Calculated properties

HSE06 on r2SCAN geometries gives an O atom (bonded to 3 In; 3.52 Å from the defect) at an O vacancy holding one H (charge -1; as H on metal; the missing O was bonded to 4 In; nearest metals In at 1.7 Å, In at 1.9 Å, In at 2.2 Å, In at 3.1 Å and In at 3.7 Å) in amorphous multicomponent oxide with In, Ga and Zn cations in a mole ratio of 10:1:1 (remark: such values missed their lab check; a learned potential made the glass; it may ionize in a larger cell; metals trap two of the electrons, and in HSE06 such forms are almost never as stable as charge +1) a ¹⁷O C_Q of 4.83 MHz. transition-state theory on rev-vdW-DF2//r2SCAN+rVV10 predicts that the reaction GeH4 → GeH3* + H* (with the H going to the surface's N, opening one of the surface's Si-N bonds) on a-Si3N4 surface bearing 4.3 NH2 groups and 4.3 NH groups per nm² (1.16 nm² slab cell, gas phase at 10 Pa) (remark: this method missed its lab check on sticking probabilities; its edge-sharing tetrahedra may be unusually reactive; one patch of a glass that a learned potential made; the product can fall back, so it assumes a further step that takes 1 s; the slab has a lower form) has a log10(net TOF / s⁻¹) at 150 °C, without competing reactions of -12.7, a log10(net TOF / s⁻¹) at 250 °C, without competing reactions of -12.4, a log10(net TOF / s⁻¹) at 350 °C, without competing reactions of -12.1 and a log10(net TOF / s⁻¹) at 450 °C, without competing reactions of -11.9. r2SCAN + transition-state theory with a kT/h prefactor gives V_O near the a-HfO2/a-In3GaZn2O8 interface (2.8 Å into the amorphous In3GaZn2O8 from interface 2, total charge +1, reaction: H in the O vacancy → the vacancy + H on a nearby anion) (remark: one path at one site in one model; the reactants have a lower arrangement; not checked against measurements) a log10 of the ZPE-corrected forward rate constant in s⁻¹ at 125 °C of 0.1 and a log10 of the ZPE-corrected forward rate constant in s⁻¹ at 400 °C of 5.5. hybrid DFT (HSE06) gives the F_{O}–P_{Si} center in alpha-quartz SiO2 [No. 154] (charge +1, spin 1/2, about C1 symmetry, nucleus: O with 1 P at 1.55 Å and 1 Si at 1.68 Å, 1.55 Å from the atom with the most spin) (remark: this charge is never the stable one) a l = 1 component of the spin population in the atom's PAW sphere of 0.087 electrons.